{"formula": "monoclinic In3GaN4", "sg": "Cm, monoclinic", "xc": "AMSET without the carriers' screening of phonons (r2SCAN's bands fitted to HSE06's, with spin-orbit coupling)", "relative contribution of polar optical phonons to hole scattering in the pure crystal at 900 K [%]": 93, "AMSET peak σS² along the most favorable axis divided by σS² along the least favorable axis at equal p-type doping and 900 K": 1.2, "maximum p-type power factor along the best axis at 900 K from AMSET [μW/(cm K²)]": 25.0, "σ (p = 10¹⁹ cm⁻³, 900 K, AMSET) [S/cm]": 9, "hole mobility at p = 10¹⁹ cm⁻³ and 900 K (AMSET) [cm2/V·s]": 5}
{"formula": "rhombohedral Sr2SbBr", "sg": "R-3m, rhombohedral", "xc": "AMSET without the carriers' screening of phonons (r2SCAN's bands fitted to HSE06's, with spin-orbit coupling)", "relative contribution of polar optical phonons to hole scattering in the pure crystal at 900 K [%]": 96, "AMSET peak σS² along the most favorable axis divided by σS² along the least favorable axis at equal p-type doping and 900 K": 113.2, "maximum p-type power factor along the best axis at 900 K from AMSET [μW/(cm K²)]": 3.7, "σ (p = 10¹⁹ cm⁻³, 900 K, AMSET) [S/cm]": 2, "hole mobility at p = 10¹⁹ cm⁻³ and 900 K (AMSET) [cm2/V·s]": 1}
{"formula": "chalcopyrite BeSnAs2", "xc": "AMSET without the carriers' screening of phonons (r2SCAN's bands fitted to HSE06's, with spin-orbit coupling)", "relative contribution of polar optical phonons to hole scattering in the pure crystal at 900 K [%]": 89, "AMSET peak σS² along the most favorable axis divided by σS² along the least favorable axis at equal p-type doping and 900 K": 1.1, "maximum p-type power factor along the best axis at 900 K from AMSET [μW/(cm K²)]": 57.6, "σ (p = 10¹⁹ cm⁻³, 900 K, AMSET) [S/cm]": 107, "hole mobility at p = 10¹⁹ cm⁻³ and 900 K (AMSET) [cm2/V·s]": 67}
{"formula": "Cd2ZnTe3", "sg": "Cc", "case": "temperature: 900, bands: hse06, carriers: holes, doping: 19", "xc": "AMSET without the carriers' screening of phonons (r2SCAN's bands fitted to HSE06's, without spin-orbit coupling)", "relative contribution of polar optical phonons to hole scattering in the pure crystal at 900 K [%]": 87, "polar optical phonon scattering rate of holes in the pure crystal at 900 K [per ps]": 196.1, "σ (p = 10¹⁹ cm⁻³, 900 K, AMSET) [S/cm]": 19, "AMSET thermopower at 900 K for 10¹⁹ cm⁻³ hole doping [uV/K]": 505}
{"formula": "Al2SiTe", "sg": "I-42d", "xc": "AMSET without the carriers' screening of phonons (r2SCAN's bands fitted to HSE06's, with spin-orbit coupling)", "relative contribution of polar optical phonons to hole scattering in the pure crystal at 900 K [%]": 84, "AMSET peak σS² along the most favorable axis divided by σS² along the least favorable axis at equal p-type doping and 900 K": 1.1, "maximum p-type power factor along the best axis at 900 K from AMSET [μW/(cm K²)]": 44.2, "σ (p = 10¹⁹ cm⁻³, 900 K, AMSET) [S/cm]": 43, "hole mobility at p = 10¹⁹ cm⁻³ and 900 K (AMSET) [cm2/V·s]": 27}
{"formula": "B4 magnesium selenide", "xc": "AMSET without the carriers' screening of phonons (r2SCAN's bands fitted to HSE06's, with spin-orbit coupling)", "relative contribution of polar optical phonons to hole scattering in the pure crystal at 900 K [%]": 90, "AMSET peak σS² along the most favorable axis divided by σS² along the least favorable axis at equal p-type doping and 900 K": 1.2, "maximum p-type power factor along the best axis at 900 K from AMSET [μW/(cm K²)]": 7.4, "σ (p = 10¹⁹ cm⁻³, 900 K, AMSET) [S/cm]": 3, "hole mobility at p = 10¹⁹ cm⁻³ and 900 K (AMSET) [cm2/V·s]": 2}
{"formula": "rhombohedral TiGeO3", "sg": "R-3, rhombohedral", "xc": "AMSET without the carriers' screening of phonons (r2SCAN's bands fitted to HSE06's, with spin-orbit coupling)", "relative contribution of polar optical phonons to hole scattering in the pure crystal at 900 K [%]": 98, "AMSET peak σS² along the most favorable axis divided by σS² along the least favorable axis at equal p-type doping and 900 K": 1.8, "maximum p-type power factor along the best axis at 900 K from AMSET [μW/(cm K²)]": 3.5, "σ (p = 10¹⁹ cm⁻³, 900 K, AMSET) [S/cm]": 13, "hole mobility at p = 10¹⁹ cm⁻³ and 900 K (AMSET) [cm2/V·s]": 8}
{"formula": "rhombohedral Ca2AsBr", "sg": "R-3m, rhombohedral", "xc": "AMSET without the carriers' screening of phonons (r2SCAN's bands fitted to HSE06's, with spin-orbit coupling)", "relative contribution of polar optical phonons to hole scattering in the pure crystal at 900 K [%]": 95, "AMSET peak σS² along the most favorable axis divided by σS² along the least favorable axis at equal p-type doping and 900 K": 77.6, "maximum p-type power factor along the best axis at 900 K from AMSET [μW/(cm K²)]": 7.5, "σ (p = 10¹⁹ cm⁻³, 900 K, AMSET) [S/cm]": 1, "hole mobility at p = 10¹⁹ cm⁻³ and 900 K (AMSET) [cm2/V·s]": 1}
{"formula": "monoclinic In4(P2S6)3", "sg": "P2_1/c, monoclinic", "xc": "AMSET without the carriers' screening of phonons (r2SCAN's bands fitted to HSE06's, with spin-orbit coupling)", "relative contribution of polar optical phonons to hole scattering in the pure crystal at 900 K [%]": 96, "AMSET peak σS² along the most favorable axis divided by σS² along the least favorable axis at equal p-type doping and 900 K": 7.4, "maximum p-type power factor along the best axis at 900 K from AMSET [μW/(cm K²)]": 3.2, "σ (p = 10¹⁹ cm⁻³, 900 K, AMSET) [S/cm]": 2, "hole mobility at p = 10¹⁹ cm⁻³ and 900 K (AMSET) [cm2/V·s]": 1}
{"formula": "tetragonal MgBeSi2As4", "sg": "I-4, tetragonal", "xc": "AMSET without the carriers' screening of phonons (r2SCAN's bands fitted to HSE06's, with spin-orbit coupling)", "relative contribution of polar optical phonons to hole scattering in the pure crystal at 900 K [%]": 84, "AMSET peak σS² along the most favorable axis divided by σS² along the least favorable axis at equal p-type doping and 900 K": 1.0, "maximum p-type power factor along the best axis at 900 K from AMSET [μW/(cm K²)]": 40.1, "σ (p = 10¹⁹ cm⁻³, 900 K, AMSET) [S/cm]": 47, "hole mobility at p = 10¹⁹ cm⁻³ and 900 K (AMSET) [cm2/V·s]": 29}
{"formula": "tetragonal MgBeSi2Sb4", "sg": "I-4, tetragonal", "xc": "AMSET without the carriers' screening of phonons (r2SCAN's bands fitted to HSE06's, with spin-orbit coupling)", "relative contribution of polar optical phonons to hole scattering in the pure crystal at 900 K [%]": 71, "AMSET peak σS² along the most favorable axis divided by σS² along the least favorable axis at equal p-type doping and 900 K": 1.0, "maximum p-type power factor along the best axis at 900 K from AMSET [μW/(cm K²)]": 54.5, "σ (p = 10¹⁹ cm⁻³, 900 K, AMSET) [S/cm]": 171, "hole mobility at p = 10¹⁹ cm⁻³ and 900 K (AMSET) [cm2/V·s]": 107}
{"formula": "orthorhombic Mg2ZnSeS2", "sg": "Cmc2_1, orthorhombic", "xc": "AMSET without the carriers' screening of phonons (r2SCAN's bands fitted to HSE06's, with spin-orbit coupling)", "relative contribution of polar optical phonons to hole scattering in the pure crystal at 900 K [%]": 93, "AMSET peak σS² along the most favorable axis divided by σS² along the least favorable axis at equal p-type doping and 900 K": 3.1, "maximum p-type power factor along the best axis at 900 K from AMSET [μW/(cm K²)]": 8.4, "σ (p = 10¹⁹ cm⁻³, 900 K, AMSET) [S/cm]": 2, "hole mobility at p = 10¹⁹ cm⁻³ and 900 K (AMSET) [cm2/V·s]": 1}
{"formula": "tetragonal MgCd2ZnTe4", "sg": "I-4, tetragonal", "xc": "AMSET without the carriers' screening of phonons (r2SCAN's bands fitted to HSE06's, with spin-orbit coupling)", "relative contribution of polar optical phonons to hole scattering in the pure crystal at 900 K [%]": 93, "AMSET peak σS² along the most favorable axis divided by σS² along the least favorable axis at equal p-type doping and 900 K": 1.0, "maximum p-type power factor along the best axis at 900 K from AMSET [μW/(cm K²)]": 14.3, "σ (p = 10¹⁹ cm⁻³, 900 K, AMSET) [S/cm]": 19, "hole mobility at p = 10¹⁹ cm⁻³ and 900 K (AMSET) [cm2/V·s]": 12}
{"formula": "Zn3MoN4", "sg": "Pmn21", "xc": "AMSET without the carriers' screening of phonons (r2SCAN's bands fitted to HSE06's, with spin-orbit coupling)", "relative contribution of polar optical phonons to hole scattering in the pure crystal at 900 K [%]": 98, "AMSET peak σS² along the most favorable axis divided by σS² along the least favorable axis at equal p-type doping and 900 K": 1.9, "maximum p-type power factor along the best axis at 900 K from AMSET [μW/(cm K²)]": 5.1, "σ (p = 10¹⁹ cm⁻³, 900 K, AMSET) [S/cm]": 3, "hole mobility at p = 10¹⁹ cm⁻³ and 900 K (AMSET) [cm2/V·s]": 2}
{"formula": "Cd5Te4S", "sg": "R3m", "xc": "AMSET without the carriers' screening of phonons (r2SCAN's bands fitted to HSE06's, with spin-orbit coupling)", "relative contribution of polar optical phonons to hole scattering in the pure crystal at 900 K [%]": 91, "AMSET peak σS² along the most favorable axis divided by σS² along the least favorable axis at equal p-type doping and 900 K": 6.6, "maximum p-type power factor along the best axis at 900 K from AMSET [μW/(cm K²)]": 11.2, "σ (p = 10¹⁹ cm⁻³, 900 K, AMSET) [S/cm]": 20, "hole mobility at p = 10¹⁹ cm⁻³ and 900 K (AMSET) [cm2/V·s]": 12}
{"formula": "rhombohedral Ba2SbBr", "sg": "R-3m, rhombohedral", "xc": "AMSET without the carriers' screening of phonons (r2SCAN's bands fitted to HSE06's, with spin-orbit coupling)", "relative contribution of polar optical phonons to hole scattering in the pure crystal at 900 K [%]": 95, "AMSET peak σS² along the most favorable axis divided by σS² along the least favorable axis at equal p-type doping and 900 K": 12.4, "maximum p-type power factor along the best axis at 900 K from AMSET [μW/(cm K²)]": 2.2, "σ (p = 10¹⁹ cm⁻³, 900 K, AMSET) [S/cm]": 1, "hole mobility at p = 10¹⁹ cm⁻³ and 900 K (AMSET) [cm2/V·s]": 1}
{"formula": "orthorhombic Ba5In4Te4S7", "sg": "Imm2, orthorhombic", "xc": "AMSET without the carriers' screening of phonons (r2SCAN's bands fitted to HSE06's, with spin-orbit coupling)", "relative contribution of polar optical phonons to hole scattering in the pure crystal at 900 K [%]": 96, "AMSET peak σS² along the most favorable axis divided by σS² along the least favorable axis at equal p-type doping and 900 K": 18.8, "maximum p-type power factor along the best axis at 900 K from AMSET [μW/(cm K²)]": 1.9, "σ (p = 10¹⁹ cm⁻³, 900 K, AMSET) [S/cm]": 3, "hole mobility at p = 10¹⁹ cm⁻³ and 900 K (AMSET) [cm2/V·s]": 2}
{"formula": "tetragonal Al2GeS", "sg": "I-42d, tetragonal", "xc": "AMSET without the carriers' screening of phonons (r2SCAN's bands fitted to HSE06's, with spin-orbit coupling)", "relative contribution of polar optical phonons to hole scattering in the pure crystal at 900 K [%]": 89, "AMSET peak σS² along the most favorable axis divided by σS² along the least favorable axis at equal p-type doping and 900 K": 1.3, "maximum p-type power factor along the best axis at 900 K from AMSET [μW/(cm K²)]": 44.2, "σ (p = 10¹⁹ cm⁻³, 900 K, AMSET) [S/cm]": 11, "hole mobility at p = 10¹⁹ cm⁻³ and 900 K (AMSET) [cm2/V·s]": 7}
{"formula": "Hg2WO4", "sg": "C2/c", "xc": "AMSET without the carriers' screening of phonons (r2SCAN's bands fitted to HSE06's, with spin-orbit coupling)", "relative contribution of polar optical phonons to hole scattering in the pure crystal at 900 K [%]": 91, "AMSET peak σS² along the most favorable axis divided by σS² along the least favorable axis at equal p-type doping and 900 K": 3.2, "maximum p-type power factor along the best axis at 900 K from AMSET [μW/(cm K²)]": 5.9, "σ (p = 10¹⁹ cm⁻³, 900 K, AMSET) [S/cm]": 3, "hole mobility at p = 10¹⁹ cm⁻³ and 900 K (AMSET) [cm2/V·s]": 2}
{"formula": "SrTiGeO5", "sg": "P21/c", "xc": "AMSET without the carriers' screening of phonons (r2SCAN's bands fitted to HSE06's, with spin-orbit coupling)", "relative contribution of polar optical phonons to hole scattering in the pure crystal at 900 K [%]": 97, "AMSET peak σS² along the most favorable axis divided by σS² along the least favorable axis at equal p-type doping and 900 K": 3.5, "maximum p-type power factor along the best axis at 900 K from AMSET [μW/(cm K²)]": 2.5, "σ (p = 10¹⁹ cm⁻³, 900 K, AMSET) [S/cm]": 0.00, "hole mobility at p = 10¹⁹ cm⁻³ and 900 K (AMSET) [cm2/V·s]": 0.0}
{"formula": "monoclinic TlBSe3", "sg": "Cc, monoclinic", "xc": "AMSET without the carriers' screening of phonons (r2SCAN's bands fitted to HSE06's, with spin-orbit coupling)", "relative contribution of polar optical phonons to hole scattering in the pure crystal at 900 K [%]": 98, "AMSET peak σS² along the most favorable axis divided by σS² along the least favorable axis at equal p-type doping and 900 K": 2.1, "maximum p-type power factor along the best axis at 900 K from AMSET [μW/(cm K²)]": 4.1, "σ (p = 10¹⁹ cm⁻³, 900 K, AMSET) [S/cm]": 3, "hole mobility at p = 10¹⁹ cm⁻³ and 900 K (AMSET) [cm2/V·s]": 2}
{"formula": "NaSrAs", "sg": "P-62m", "xc": "AMSET without the carriers' screening of phonons (r2SCAN's bands fitted to HSE06's, with spin-orbit coupling)", "relative contribution of polar optical phonons to hole scattering in the pure crystal at 900 K [%]": 96, "AMSET peak σS² along the most favorable axis divided by σS² along the least favorable axis at equal p-type doping and 900 K": 14.3, "maximum p-type power factor along the best axis at 900 K from AMSET [μW/(cm K²)]": 12.7, "σ (p = 10¹⁹ cm⁻³, 900 K, AMSET) [S/cm]": 4, "hole mobility at p = 10¹⁹ cm⁻³ and 900 K (AMSET) [cm2/V·s]": 2}
{"formula": "orthorhombic LaBiSe3", "sg": "Cmcm, orthorhombic", "xc": "AMSET without the carriers' screening of phonons (r2SCAN's bands fitted to HSE06's, with spin-orbit coupling)", "relative contribution of polar optical phonons to hole scattering in the pure crystal at 900 K [%]": 99, "AMSET peak σS² along the most favorable axis divided by σS² along the least favorable axis at equal p-type doping and 900 K": 4.6, "maximum p-type power factor along the best axis at 900 K from AMSET [μW/(cm K²)]": 12.9, "σ (p = 10¹⁹ cm⁻³, 900 K, AMSET) [S/cm]": 30, "hole mobility at p = 10¹⁹ cm⁻³ and 900 K (AMSET) [cm2/V·s]": 18}
{"formula": "trigonal Mg2ZnAs2", "sg": "P3m1, trigonal", "xc": "AMSET without the carriers' screening of phonons (r2SCAN's bands fitted to HSE06's, with spin-orbit coupling)", "relative contribution of polar optical phonons to hole scattering in the pure crystal at 900 K [%]": 93, "AMSET peak σS² along the most favorable axis divided by σS² along the least favorable axis at equal p-type doping and 900 K": 1.3, "maximum p-type power factor along the best axis at 900 K from AMSET [μW/(cm K²)]": 17.4, "σ (p = 10¹⁹ cm⁻³, 900 K, AMSET) [S/cm]": 15, "hole mobility at p = 10¹⁹ cm⁻³ and 900 K (AMSET) [cm2/V·s]": 9}
{"formula": "tetragonal CuZn2AlTe4", "sg": "I-42m, tetragonal", "xc": "AMSET without the carriers' screening of phonons (r2SCAN's bands fitted to HSE06's, with spin-orbit coupling)", "relative contribution of polar optical phonons to hole scattering in the pure crystal at 900 K [%]": 94, "AMSET peak σS² along the most favorable axis divided by σS² along the least favorable axis at equal p-type doping and 900 K": 1.0, "maximum p-type power factor along the best axis at 900 K from AMSET [μW/(cm K²)]": 21.5, "σ (p = 10¹⁹ cm⁻³, 900 K, AMSET) [S/cm]": 35, "hole mobility at p = 10¹⁹ cm⁻³ and 900 K (AMSET) [cm2/V·s]": 22}
{"formula": "trigonal CaMg5Sb4", "sg": "P-3m1, trigonal", "xc": "AMSET without the carriers' screening of phonons (r2SCAN's bands fitted to HSE06's, with spin-orbit coupling)", "relative contribution of polar optical phonons to hole scattering in the pure crystal at 900 K [%]": 96, "AMSET peak σS² along the most favorable axis divided by σS² along the least favorable axis at equal p-type doping and 900 K": 2.8, "maximum p-type power factor along the best axis at 900 K from AMSET [μW/(cm K²)]": 8.7, "σ (p = 10¹⁹ cm⁻³, 900 K, AMSET) [S/cm]": 27, "hole mobility at p = 10¹⁹ cm⁻³ and 900 K (AMSET) [cm2/V·s]": 16}
{"formula": "CaZn2O3", "sg": "Cmc21", "xc": "AMSET without the carriers' screening of phonons (r2SCAN's bands fitted to HSE06's, with spin-orbit coupling)", "relative contribution of polar optical phonons to hole scattering in the pure crystal at 900 K [%]": 86, "AMSET peak σS² along the most favorable axis divided by σS² along the least favorable axis at equal p-type doping and 900 K": 4.6, "maximum p-type power factor along the best axis at 900 K from AMSET [μW/(cm K²)]": 4.3, "σ (p = 10¹⁹ cm⁻³, 900 K, AMSET) [S/cm]": 1, "hole mobility at p = 10¹⁹ cm⁻³ and 900 K (AMSET) [cm2/V·s]": 0.0}
{"formula": "tetragonal BeAl2SiN4", "sg": "I-42m, tetragonal", "xc": "AMSET without the carriers' screening of phonons (r2SCAN's bands fitted to HSE06's, with spin-orbit coupling)", "relative contribution of polar optical phonons to hole scattering in the pure crystal at 900 K [%]": 87, "AMSET peak σS² along the most favorable axis divided by σS² along the least favorable axis at equal p-type doping and 900 K": 1.0, "maximum p-type power factor along the best axis at 900 K from AMSET [μW/(cm K²)]": 18.8, "σ (p = 10¹⁹ cm⁻³, 900 K, AMSET) [S/cm]": 4, "hole mobility at p = 10¹⁹ cm⁻³ and 900 K (AMSET) [cm2/V·s]": 3}
{"formula": "orthorhombic MgHg2Se2S", "sg": "Cmc2_1, orthorhombic", "xc": "AMSET without the carriers' screening of phonons (r2SCAN's bands fitted to HSE06's, with spin-orbit coupling)", "relative contribution of polar optical phonons to hole scattering in the pure crystal at 900 K [%]": 96, "AMSET peak σS² along the most favorable axis divided by σS² along the least favorable axis at equal p-type doping and 900 K": 2.8, "maximum p-type power factor along the best axis at 900 K from AMSET [μW/(cm K²)]": 10.6, "σ (p = 10¹⁹ cm⁻³, 900 K, AMSET) [S/cm]": 4, "hole mobility at p = 10¹⁹ cm⁻³ and 900 K (AMSET) [cm2/V·s]": 3}
{"formula": "In2O(PO4)", "sg": "P-1", "xc": "AMSET without the carriers' screening of phonons (r2SCAN's bands fitted to HSE06's, with spin-orbit coupling)", "relative contribution of polar optical phonons to hole scattering in the pure crystal at 900 K [%]": 88, "AMSET peak σS² along the most favorable axis divided by σS² along the least favorable axis at equal p-type doping and 900 K": 1.5, "maximum p-type power factor along the best axis at 900 K from AMSET [μW/(cm K²)]": 1.2, "σ (p = 10¹⁹ cm⁻³, 900 K, AMSET) [S/cm]": 0.00, "hole mobility at p = 10¹⁹ cm⁻³ and 900 K (AMSET) [cm2/V·s]": 0.0}
{"formula": "tetragonal Cs2MgSnTe4", "sg": "I-42m, tetragonal", "xc": "AMSET without the carriers' screening of phonons (r2SCAN's bands fitted to HSE06's, with spin-orbit coupling)", "relative contribution of polar optical phonons to hole scattering in the pure crystal at 900 K [%]": 96, "AMSET peak σS² along the most favorable axis divided by σS² along the least favorable axis at equal p-type doping and 900 K": 1.7, "maximum p-type power factor along the best axis at 900 K from AMSET [μW/(cm K²)]": 4.8, "σ (p = 10¹⁹ cm⁻³, 900 K, AMSET) [S/cm]": 5, "hole mobility at p = 10¹⁹ cm⁻³ and 900 K (AMSET) [cm2/V·s]": 3}